Computed values

m-ZrO₂(1̄11) (bare, then O exchanged for 2 F, 0.8/nm²), recoil ejection of ZrF from the surface, collective outward-normal kick to ZrF including bridging ligands, 5 Zr-O, 1 Zr-F and 1 F-Zr surface bonds, Zr 1.15 Å below the highest atom, 1.33 nm² cell, 0 K by DFT-r2SCAN (remark: not checked against measurements) -> frozen-atom removal energy (to take neutral ZrF far away with every atom frozen) 20.87 eV
Ti_Al at the 180° domain wall parallel to (101̄0) in hexagonal wurtzite AlN, IDB* zigzag inversion boundary, net charge +1 on the defect, defect density on the wall 1 per 185 Å², wall moving as a whole flat front by r2SCAN on r2SCAN+rVV10 geometries (remark: not checked against measurements; uncorrected for its images' field, which can attract the wall) -> barrier for the wall to step through the defect (easier direction) 5.551 eV, barrier for the wall to step through the defect (harder direction) 5.583 eV, highest overall climb for the wall to pass the defect (easier direction) 6.077 eV, highest overall climb for the wall to pass the defect (harder direction) 6.080 eV
α-quartz GeO2 (space group P3121), Se on O's site by DFT-HSE06 -> emission width at 300 K (electron capture at charge +1) 0.61 eV
wurtzite aluminium nitride, (S_N + Ti_Al) complex, charge +1, spin 1/2, about Cs symmetry, nucleus: Al with 4 N at 1.86 to 1.94 Å, 2.76 Å from the atom with the most spin, mean of 2 alike by r2SCAN on HSE06 geometries (remark: the isotropic part lacks core polarization) -> isotropic ²⁷Al hyperfine coupling a 13.5 MHz, axial ²⁷Al hyperfine coupling b (A∥ = a + 2b) -0.47 MHz
reaction Hf(N(CH3)2)2(Cp)* → Hf(N(CH3)2)2* + (Cp)* on Si-terminated HfSi(210) (axes b < c < a) by rev-vdW-DF2 (remark: DFT didn't follow the whole path) -> Hf-C distance in the transition state (breaking bond) 3.34 Å, magnitude of the transition state's imaginary frequency (rigid slab) 67 cm-1, net Bader charge on the adsorbate in the transition state -0.33 e, zero-point correction to the forward barrier -0.11 eV
Ga₇AlAs₈ (space group F4̄3m), Be_Al center, chemically ordered alloy by DD-RSH-CAM + a hydrogenic model with r2SCAN's band mass (remark: spin-orbit coupling matters here, and is left out; this method missed its lab check) -> transition level above valence band (0/-1) 0.04 eV, transition level below conduction band (0/-1) 1.67 eV
amorphous SiO₂ with a surface OH density of 4.1 nm⁻², reaction (O)2SiHCl* + H2O → (O)2SiH(OH)* + HCl (co-reactant's ligand exchange; following O-H* + SiHCl3 → O-SiHCl2* + HCl and then O-H* + O-SiHCl2* → (O)2SiHCl* + HCl; the grafted Si is bonded to two O of the surface), periodic cell with a 1.45 nm² cross section by transition-state theory on HSE06-D3(BJ)//r2SCAN+rVV10 with a CCSD(T) cluster correction (remark: r2SCAN+rVV10 missed its lab check on barriers; one patch of a glass that a learned potential made; the saddle may be that of another motion) -> log10 of the rate constant of crossing the barrier in s⁻¹ (from the adsorbed state, 300 °C) 2.3, log10 of the rate constant of crossing the barrier in s⁻¹ (from the adsorbed state, 400 °C) 3.4
A-type lanthanum sesquioxide, (Ge_La + Oᵢ) complex, most stable configuration of each charge state by DFT-r2SCAN (remark: the pair may not be bound; not checked against measurements) -> transition level above valence band (+1/-1) 0.92 eV, pressure coefficient of the transition level's height above the valence band (+1/-1) 22 meV/GPa, pressure coefficient of the transition level's depth below the conduction band (+1/-1) -20 meV/GPa
amorphous indium silicon zinc oxide (In:Si:Zn = 3:1:2 in atomic ratio) with interstitial hydrogen, 145-atom supercell, sample 4, EF at the CBM, referenced to ½H₂ by DFT-r2SCAN (remark: a learned potential made the glass; the activation energy is too high, to judge by measurements on In-Ga-Zn oxides) -> lowest formation energy plus long-range migration barrier (charge +1) 0.10 eV
W-N bond breaking by aqueous HCl etchant on surface-oxidized W nitride (surface cluster model WO₂(OH)-NHWO₂OH), 3 additional explicit water molecules, 1 M preassociated etchant, incoming ligand binds to the metal first by LC-ωPBE-D3(BJ)/SMD//B3LYP-D4 (remark: this method missed its lab check; the metal has fewer neighbors than in many solids, so may react far more easily than its film; the metal may hold too few waters; ωB97M-V's barriers on metals are below measured ones; forms with a further bridge, which can be much lower, were left out) -> Gibbs energy barrier at 25 °C (largest rise from the reactants or any minimum reached first) 31.8 kJ/mol, log10 of the Eyring rate per bond in s⁻¹ (25 °C, 1 mol/L of preassociated etchant) 7.2
COOH adsorbed on the Al/Ru-terminated RuAl(110) surface by rev-vdW-DF2 -> net Bader charge on the adsorbate -0.45 e, work function change on adsorption (one adsorbate per 1.01 nm²) 0.22 eV, highest harmonic wavenumber of the adsorbate 3550 cm-1
Ru (space group P63/mmc), randomly placed Ir atoms on Ru sites, 25.0 per 100 lattice sites by DFT-PBEsol -> density 15.3 g/cm³, volume change from the perfect crystal with as many sites (uncertain by 0.5 points or more) 1.6 %
clean C54-TiSi₂(001), C atom (in C3H8N; bonded to 2 H, N and C) of reacted Ti(NEtMe)4 (split into C9H24N3Ti (on Si and Ti) and C3H8N (on Ti)), θ = 0.64 nm⁻² by PBEsol ΔSCF on r2SCAN+rVV10 geometries (remark: not checked against measurements; the thin slab distorts; the surface is metastable, as it has a lower form; other products may be lower) -> core-level C 1s binding-energy shift (relative to C bonded to 2 H, N and C in gaseous Ti(NEtMe)4, after adding the adsorbate-free surface's work function) -1.42 eV
polar orthorhombic (Pca21) ZrO₂ with Sn on 6.25% of the cation sites, (001) film, -2% biaxial strain, Zr₃₀Sn₂O₆₄ SQS cell, homogeneous polarization switching via Pbcm with O crossing the cation planes by DFT (LDA) (remark: not checked against measurements) -> energy of the reversed state relative to the start, with the dopants left in place 0.2 meV per formula unit, spontaneous polarization (half the charge switched along c) 66.6 μC/cm²
amorphous InGaZnO₄ cooled from the melt at 270 K/ps, O atom (of those within 4 Å) whose 1s level changes most at an O vacancy (charge +2) by r2SCAN with a full core hole (remark: such values missed their lab check; a learned potential made the glass; some sites aren't minima in HSE06; some sites include a lasting rearrangement of the glass) -> shift of the onset of the O K-edge absorption (relative to the same atom without the defect, highest of 34 sites) 0.70 eV, scatter (1σ) of the shift of the onset of the O K-edge absorption (over 34 sites) 0.51 eV, shift of the onset of the O K-edge absorption (relative to the same atom without the defect, mean over the 4 sites where it's bonded to 2 In and 1 Ga) -0.57 eV, shift of the onset of the O K-edge absorption (relative to the same atom without the defect, mean over the 3 sites where it's bonded to 2 In and 2 Zn) 0.44 eV, shift of the onset of the O K-edge absorption (relative to the same atom without the defect, mean over the 6 sites where it's bonded to 1 In and 2 Ga) -0.13 eV, shift of the onset of the O K-edge absorption (relative to the same atom without the defect, mean over the 5 sites where it's bonded to 1 In, 1 Ga and 2 Zn) -0.07 eV
AlSb (F-43m) with Te on 3.12% of the Sb sites (5.4×10²⁰ cm⁻³), periodic array of neutral dopants, at the undoped r2SCAN+rVV10 lattice, no spin-orbit coupling by DFT-r2SCAN (remark: not checked against measurements) -> Fermi level above the conduction band edge (undoped host with as many electrons in rigid bands) 0.180 eV, density of states at the Fermi level (undoped host with as many electrons in rigid bands) 4.7e+21 per eV per cm³